{"formula": "calcium-ferrite-type NaCr2O4", "xc": "r2SCAN+U", "formation energy from the elements [eV/atom]": -2.22}
{"formula": "CoNiAl2", "sg": "P4/mmm", "xc": "r2SCAN", "formation energy from the elements [eV/atom]": -0.61}
{"formula": "Nb2AlN", "sg": "P-3m1", "xc": "r2SCAN", "formation energy from the elements [eV/atom]": -0.69}
{"formula": "SrV8O20", "sg": "P2", "xc": "r2SCAN+U", "formation energy from the elements [eV/atom]": -2.44}
{"formula": "Fe2O3", "sg": "Cmc2_1", "xc": "PBE", "formation energy from the elements [eV/atom]": -1.28, "expt.": "Fe2O3 (trigonal, R-3c): formation enthalpy = -824 kJ/mol"}
{"formula": "Cs2CuAuBr6", "sg": "I4/mmm", "xc": "HSEsol", "formation energy from the elements [eV/atom]": -0.99}
{"formula": "Ca2SiB2O7", "sg": "C2/c", "xc": "r2SCAN", "formation energy from the elements [eV/atom]": -3.05}
{"formula": "GaGe2Br7", "sg": "P-1", "xc": "r2SCAN+D4", "formation energy from the elements [eV/atom]": -0.72}
{"formula": "Sr3Bi2Co2O9", "sg": "Imm2", "xc": "r2SCAN", "formation energy from the elements [eV/atom]": -1.94}
{"formula": "Mo2ReSi6", "sg": "I4/mmm", "xc": "r2SCAN", "formation energy from the elements [eV/atom]": -0.39}
{"formula": "Zr3Ir3BiSb2", "sg": "P3m1", "xc": "r2SCAN+D4", "formation energy from the elements [eV/atom]": -1.00}
{"formula": "Cs2PtTe", "sg": "P-3m1", "xc": "r2SCAN+rVV10", "formation energy from the elements [eV/atom]": -0.66}
{"formula": "Dy2OS2", "sg": "P21/c", "xc": "r2SCAN", "formation energy from the elements [eV/atom]": -2.98}
{"formula": "ZnB2O4", "sg": "I-4", "xc": "r2SCAN", "formation energy from the elements [eV/atom]": -2.32}
{"formula": "RbBrF6", "sg": "Fm-3m", "xc": "PBE0", "formation energy from the elements [eV/atom]": -1.42}
{"formula": "La2InSe4Br", "sg": "Pbam", "xc": "r2SCAN", "formation energy from the elements [eV/atom]": -1.79}